Calculated properties

gaseous TeBr, name: tellurium monobromide by ωB97X-D3(BJ) → Te-Br distance 2.442 Å
tetragonal Zr3Si (space group #86) by RPBE//rev-vdW-DF2 (remark: not checked against measurements) → harmonic free energy of formation at 200 °C -0.554 eV/atom, harmonic free energy of formation at 300 °C -0.552 eV/atom, harmonic free energy of formation at 400 °C -0.549 eV/atom
one chromium atom on an unsupported, defect-free monolayer of 1H-MoTe2 by r²SCAN+rVV10 (remark: this method missed its lab check) → binding energy (at its deepest site, against the free atom, positive if bound) 2.14 eV, energy relative to bulk Cr (at its deepest site) 1.61 eV
amorphous multicomponent oxide with In, Ga and Zn cations in a mole ratio of 3:1:2, O atom (bonded to 2 In, 1 Ga and 1 Zn; 4.00 Å from the defect) at interstitial H (charge +1; as a hydroxyl; nearest metals In at 2.6 Å, In at 2.7 Å, In at 2.7 Å, Zn at 2.9 Å and Ga at 3.0 Å) by r²SCAN (remark: not checked against measurements; a learned potential made the glass; the structure isn't a minimum in HSE06; without the cell's charged background, about 0.2 eV higher per unit of positive charge; with the core hole its sign may differ) → initial-state O 1s binding-energy shift (relative to its element's mean in the defect-free film) -0.19 eV, initial-state O 1s binding-energy shift (relative to the same atom without the defect) 0.00 eV
aqueous cleavage of the Si-O bond of SiF3-OSO2OH (a cluster model of SiO2 in sulfuric acid) by OH⁻, 3 further explicit waters, etchant at 1 mol/L, associative path by LC-ωPBE-D3(BJ)/SMD//B3LYP-D4 (remark: this method missed its lab check; no saddle was found, so a constrained structure stands in for it; in ωB97M-V/SMD it lies below a neighboring minimum, so is no barrier from that side) → Gibbs energy of the first transition state relative to the separated reactants (Si-O forms, 25 °C) -132.2 kJ/mol
wurtzite AlN with Si on 2.08% of the cation sites and C on 2.08% of the anion sites, stress-free, one quasi-random Al47SiCN47 cell by LDA → longitudinal sound speed along c at open circuit 10.99 km/s
initially bare Ir(111), after adsorbing 23.6 H per nm², reaction H(g) → H(surface), 0.76 nm² cell by RPBE//r²SCAN+rVV10 (remark: r2SCAN+rVV10 missed its lab check) → mean reaction energy (from zero up to this coverage) -2.44 eV
clean copper (111) surface, reaction [C5H7O2]* + HfCpCl3 → Cl* + [C5H7O2]Hf(C5H5)Cl2* (HfCpCl3 = trichloro(cyclopentadienyl)hafnium) at a full inhibitor layer of acetylacetone (enol) (bound by Hacac → C5H7O2* + ½ H2; 2.7 per nm²), 1.48 nm² cell by optB88-vdW//r²SCAN+rVV10 (remark: not checked against measurements; from a constrained structure, not a true saddle; the top may be a constrained point on the way into the layer) → transition-state energy (relative to the separated reactants) -0.16 eV
amorphous Ga2O3, O atom (neighbours Ga at 1.88 Å (which has 5 O), Ga at 1.91 Å (6 O), Ga at 1.94 Å (4 O); 2.69 Å from the defect) at an O vacancy (charge +1; the missing O was bonded to 3 Ga; nearest metals Ga at 1.7 Å, Ga at 1.7 Å, Ga at 2.5 Å, Ga at 3.1 Å and Ga at 3.1 Å) by HSE06 on r²SCAN geometries (remark: a learned potential made the glass; this form is never the stable one in HSE06) → net s spin on the atom (in its PAW sphere) 0.013 electrons, net p spin on the atom (in its PAW sphere) 0.091 electrons
an O vacancy with added NH near the interface of amorphous HfO2 on amorphous InGa3Zn2O8, 0.2 Å into the amorphous HfO2 from interface 1 by HSE06 (remark: one site in one model; the passivant doesn't stay bonded at the defect; this method missed its lab check) → isotropic N-14 hyperfine coupling of the atom with the most spin (charge state +3) 34.1 MHz
Bi on O's site in free-standing monolayer BiOCl by r²SCAN+rVV10 (remark: a further charge may be stable) → most stable charge with Fermi level in mid gap 1 e
an extra Ru atom in amorphous Ga2O3, charge +2, Fermi level at mid-gap, mean over cells' lowest sites by DD-PBE0 on r²SCAN geometries (remark: not checked against measurements; a learned potential made the glass; charge or spin leaves the guest in some cells; an electronic state is unsure) → solution energy (against a free Ru atom) -5.31 eV
orthorhombic molybdenum mononitride (space group #62), silicon at an interstitial site (Si_i) by optB86b-vdW on r²SCAN geometries (remark: not checked against measurements; the perfect host can distort, which makes this less sure) → solution energy (against bulk Si) 6.30 eV
bare Ru(0001), reaction HfCl4 → HfCl3* + Cl* at a full inhibitor layer of butylphosphonic acid (bound by BuPO3H2 → PC4H10O3* + ½ H2; 5.7 per nm²), less one molecule per cell,, 1.57 nm² cell by r²SCAN+rVV10 (remark: the inhibitors move aside, over an unknown barrier; the reference layer relaxed to a lower form) → reacting Hf-Cl distance at the transition state 2.76 Å, reacting Cl-Ru distance at the transition state 3.36 Å
dried amorphous SiO2, with strained, exposed Si and 1.4 free OH per nm², N atom (bonded to 2 C and Si, and to Si of the surface) of intact adsorbed SiMe3(NEt2), coverage 0.69 per nm² by PBEsol ΔSCF on r²SCAN+rVV10 geometries (remark: its lab check passed, but had no case like this; one small patch, and a learned potential made the glass; the surface is metastable, as it has a lower form) → core-level N 1s binding energy (from the vacuum level of the adsorbate-free surface, calibrated to one measured line) 405.93 eV
gas-phase reaction Si(OCH3)3(CH2CH2CH3) + HOSiH2OSiH2OH → Si(OCH3)2(CH2CH2CH3)(OSiH2OSiH2OH) + CH3OH, path: proton relay through the neighboring OH; second reactant: a molecular model of a pair of neighbouring silanols; surface modeled: silica by PBE0-D3(BJ)//ωB97X-D3(BJ) (remark: not checked against measurements; the direct proton transfer may be lower) → activation enthalpy at 298 K (from separated reactants, singlet path) 60.4 kJ/mol
interstitial H in a W(001)/orthorhombic Hf0.5Zr0.5O2/W(001) stack, 1.5 Å from the electrode's outer plane at interface 2, 7.5×10¹³ per cm² by r²SCAN (remark: one site in one model) → number of Bader electrons that the electrode gains from the defect -0.41, length of the H atom's shortest bond, to W 1.81 Å, Bader charge of the H atom -0.59 e
cubic Al2Sc (space group #227), stoichiometric crystal by PBEsol + transition-state theory with r²SCAN vibrations (remark: the same calculation in r2SCAN missed its lab check on diffusion in compounds; a lower path may exist) → Arrhenius activation energy at 300 °C of the net-transport (not tracer) diffusivity of Sc 3.02 eV, log10 of the net-transport (not tracer) diffusivity of Sc in cm²/s at 100 °C -41.9, log10 of the net-transport (not tracer) diffusivity of Sc in cm²/s at 300 °C -27.8, log10 of the net-transport (not tracer) diffusivity of Sc in cm²/s at 400 °C -23.8
aq. HO2⁻ oxidation of SiH2F-GeH3 (Si-Ge bond, cluster model for SiGe), 3 further explicit waters, etchant at 1 mol/L, an alternative to the lowest path found, multistep oxidation by DLPNO-CCSD(T)/CBS//B3LYP-D4 plus ωB97M-V/SMD solvation (remark: this method missed its lab check; rough, as a constrained structure stands in for a saddle; ωB97M-V's barriers for Ge and SiGe are far above those from measured etch rates) → Gibbs energy barrier at 25 °C (largest rise from the reactants or any minimum reached first) 44.4 kJ/mol
bare Mo(110) substrate, ordered monolayer of the sulfonic acid C4H10O3S (R-SO3H → RSO3* + ½ H2, R = butyl), 4.77 molecules per nm², 1 per cell by optB88-vdW on rev-vdW-DF2 geometries (remark: not checked against measurements; noisy by about 0.05 eV) → work function of the uncoated surface 4.84 eV
the gas-phase dissociative ionization e⁻ + PtBr2 → PtBr⁺ + Br + 2 e⁻ by r²SCAN-D4//ωB97X-D3(BJ) (remark: not checked against measurements) → thermochemical threshold energy at 0 K 12.80 eV
NH2/NH-terminated β-Si3N4(0001) with 6.0 NH2 nm⁻² and 6.0 NH nm⁻², reacted HI (split into I (with no bond to the surface) and H (on N)), coverage 0.67 per nm² by r²SCAN on r²SCAN+rVV10 geometries (remark: other products may be lower) → shift of the vacuum level by the adsorbate (relative to the adsorbate-free surface) 1.51 eV
vapor-phase elimination of atomic Cl from AlCl3 to give AlCl2 by B2GP-PLYP-D3(BJ)//ωB97X-D3(BJ) (remark: not checked against measurements) → bond dissociation energy at 0 K 4.88 eV
amorphous multicomponent oxide with In, Ga and Zn cations in a mole ratio of 5:1:3, O atom (bonded to 1 In, 1 Ga and 1 Zn; 2.99 Å from the defect) at interstitial H (charge -1; as a hydroxyl; nearest metals Zn at 2.5 Å, Zn at 2.6 Å, Zn at 2.6 Å, In at 2.9 Å and In at 2.9 Å) by r²SCAN (remark: such values missed their lab check; a learned potential made the glass; metals trap two of the electrons, and in HSE06 such forms are almost never as stable as charge +1; includes a lasting rearrangement of the glass) → quadrupole coupling C_Q of ¹⁷O 4.62 MHz, field-gradient asymmetry η 0.48